NiCoRuSi<sub>6</sub> [Imm2] (+1.5% shear, axes [100] and [001]) was studied in PBEsol, where its density of states N(E) averaged over approximately E<sub>F</sub> ± 0.2 eV equals 0.332 states/eV per atom. β-brass (ZnCu) [Pm-3m] was studied in AM05, where its density of states N(E) averaged over approximately E<sub>F</sub> ± 0.2 eV equals 0.247 states/eV per atom and its mean carrier speed at the Fermi energy equals 13.43 10⁵ m/s. Cu<sub>2</sub>NiPt [C2/m] was studied in LAK, where its density of states N(E) averaged over approximately E<sub>F</sub> ± 0.2 eV equals 0.534 states/eV per atom and its mean carrier speed at the Fermi energy equals 5.182 10⁵ m/s. GaV<sub>6</sub>Si [Pm-3] (-1.5% isotropic strain within the (001) plane) was studied in PBEsol, where its density of states N(E) averaged over approximately E<sub>F</sub> ± 0.2 eV equals 1.480 states/eV per atom, its strain energy per atom equals 3.610 meV per atom and its average in-plane stress (tensile positive) equals -4.066 GPa.